Calculated properties

| Formula | Space group | Case | Functional | Remark | Result |
|---|---|---|---|---|---|
| In3Al5N8 | P3m1 | +1.5% uniaxial strain along [0001] | PET-OMAD-S (machine-learned potential) | - | energy relative to the unstrained cell 2.400 meV/atom; uniaxial stress, positive in tension 4.168 GPa |
| ε-indium monoselenide | P-6m2 | (0001) plane strained biaxially by -2.4% | PET-OMAD-S+D3(BJ) (machine-learned potential) | - | energy relative to the unstrained cell 8.525 meV/atom; mean in-plane stress, positive in tension -2.172 GPa |
| rock-salt TiC | Fm-3m | +1% biaxial strain in the (111) plane | PET-OMat-S (machine-learned potential) | - | energy relative to the unstrained cell 2.993 meV/atom; mean in-plane stress, positive in tension 4.646 GPa |
| Fe2PtNi | Pmm2 | -1.5% biaxial strain in the (010) plane, other dimensions held | EAM (force field) | - | energy relative to the unstrained cell 6.967 meV/atom; mean in-plane stress, positive in tension -6.628 GPa |
| Pb6S3Se2Te | P2/m | -1% strain applied along the [100] axis | PBEsol | - | energy relative to the unstrained cell 0.504 meV/atom; uniaxial stress, positive in tension -0.556 GPa |
| wurtzite indium(III) nitride | - | (10-10) plane strained biaxially by +3% | SevenNet-l3i5+D3(BJ) (machine-learned potential) | - | energy relative to the unstrained cell 17.83 meV/atom; mean in-plane stress, positive in tension 5.935 GPa |
| Ge5Si3 | Pmm2 | +1.5% axial strain along [100] at fixed cross-section | r2SCAN | - | energy relative to the unstrained cell 2.401 meV/atom; uniaxial stress, positive in tension 2.535 GPa |
| EuLaP2O8 | I-4m2 | (110) plane strained biaxially by +1% | PET-OMat-S (machine-learned potential) | - | energy relative to the unstrained cell 1.225 meV/atom; mean in-plane stress, positive in tension 1.420 GPa |
| Bi2Na2S3Se | Imm2 | +1.6% strain applied along the [001] axis | PBE | - | energy relative to the unstrained cell 0.756 meV/atom; uniaxial stress, positive in tension 0.648 GPa |
| AlBNP | P-6m2 | +1.5% biaxial strain in the (0001) plane | PET-OMat-S+D3(BJ) (machine-learned potential) | - | energy relative to the unstrained cell 11.32 meV/atom; mean in-plane stress, positive in tension 8.305 GPa |
| MoSSe | - | 2D slab, biaxially strained in plane by +2.4% | Stillinger-Weber (force field) | - | energy relative to the unstrained cell 13.01 meV/atom; mean in-plane stress, positive in tension 2.740 N/m |
| lanthanum lutetium oxide | P3m1 | -0.8% strain applied along the [0001] axis | AM05 | - | energy relative to the unstrained cell 0.328 meV/atom; uniaxial stress, positive in tension -0.876 GPa |
| Sn3Zn3Pt10 | Amm2 | (100) plane strained biaxially by -2.4% | SevenNet-0 (machine-learned potential) | - | energy relative to the unstrained cell 5.510 meV/atom; mean in-plane stress, positive in tension -2.239 GPa |
| GaYN2 | P3m1 | (0001) plane strained biaxially by -1.2% | r2SCAN | doubtful: it includes the strain energy of another functional's geometry | energy relative to the unstrained cell 3.558 meV/atom |
| Al2GaSb3 | P3m1 | +1.2% strain applied along the [0001] axis | PET-OMAD-S (machine-learned potential) | - | energy relative to the unstrained cell 1.122 meV/atom; uniaxial stress, positive in tension 1.039 GPa |
| FePt3 | P4/mmm | +3.6% biaxial strain in (001), no Poisson relaxation | MEAM (force field) | - | energy relative to the unstrained cell 56.18 meV/atom; mean in-plane stress, positive in tension 15.92 GPa |
| ZrTiCu2 | P4mm | +1% biaxial strain in the (001) plane, other dimensions held | EAM (force field) | - | energy relative to the unstrained cell 2.302 meV/atom; mean in-plane stress, positive in tension 2.348 GPa |
| Os2ThSi2 | I4/mmm | -1.5% strain applied along the [001] axis | SevenNet-0 (machine-learned potential) | - | energy relative to the unstrained cell 1.694 meV/atom; uniaxial stress, positive in tension -2.041 GPa |
| EuNi2Ge2 | I4/mmm | -1.5% uniaxial strain along [110], other dimensions held | SevenNet-l3i5 (machine-learned potential) | - | energy relative to the unstrained cell 1.662 meV/atom; uniaxial stress, positive in tension -2.110 GPa |
| orthorhombic zinc silicon nitride | Pna2_1 | (010) plane strained biaxially by -1% | PET-MAD-S 1.6 (machine-learned potential) | - | energy relative to the unstrained cell 2.493 meV/atom; mean in-plane stress, positive in tension -3.976 GPa |
| PdAu | R-3m | +2.4% biaxial strain in the (10-10) plane | EAM (force field) | - | energy relative to the unstrained cell 9.171 meV/atom; mean in-plane stress, positive in tension 3.744 GPa |
| tin carbide | R3m | (0001) plane strained biaxially by -0.75% | r2SCAN | doubtful: it includes the strain energy of another functional's geometry | energy relative to the unstrained cell -1.920 meV/atom |
| rutile-type ferrous fluoride | - | +0.5% strain applied along the [001] axis | SevenNet-0 (machine-learned potential) | - | energy relative to the unstrained cell 0.070 meV/atom; uniaxial stress, positive in tension 0.343 GPa |
| AlInPSb | P3m1 | +2% biaxial strain in (10-10), no Poisson relaxation | PET-OMat-S (machine-learned potential) | - | energy relative to the unstrained cell 7.975 meV/atom; mean in-plane stress, positive in tension 2.201 GPa |
| Zr4HfCN4 | Imm2 | shear strain of +2.25% between the [100] and [001] directions | PET-OMAD-S (machine-learned potential) | - | energy relative to the unstrained cell 3.856 meV/atom; shear stress 4.633 GPa |
| FeTlO3 | R-3c | (10-10) plane strained biaxially by -2% | MACE-MPA-0 (machine-learned potential) | - | energy relative to the unstrained cell -1.201 meV/atom; mean in-plane stress, positive in tension -1.138 GPa |
| tantala | Pbam | (010) plane strained biaxially by -1.2% | MACE-MPA-0 (machine-learned potential) | doubtful: it relaxed to a cell whose proportions differ from the given one's by over 8% | energy relative to the unstrained cell 1.299 meV/atom; mean in-plane stress, positive in tension -1.008 GPa |
| TaNbN2 | P-6 | -2.4% biaxial strain in the (0001) plane | PET-OMat-S (machine-learned potential) | - | energy relative to the unstrained cell 27.27 meV/atom; mean in-plane stress, positive in tension -15.95 GPa |
| TiZrBa2O6 | P4/mmm | (100) plane strained biaxially by +2% | PBEsol | - | energy relative to the unstrained cell 10.97 meV/atom; mean in-plane stress, positive in tension 6.372 GPa |
| Ga2AlPAs2 | Cm | +2% biaxial strain in the (001) plane | GFN1-xTB (tight binding) | - | energy relative to the unstrained cell 5.704 meV/atom; mean in-plane stress, positive in tension 1.978 GPa |
| Ti3HfN4 | P4/mmm | (001) plane strained biaxially by -0.5% | GFN1-xTB (tight binding) | - | energy relative to the unstrained cell 0.622 meV/atom; mean in-plane stress, positive in tension -2.394 GPa |
| GaAl3P2Sb2 | P-4m2 | +1% biaxial strain in the (001) plane | SevenNet-l3i5 (machine-learned potential) | - | energy relative to the unstrained cell 1.291 meV/atom; mean in-plane stress, positive in tension 0.826 GPa |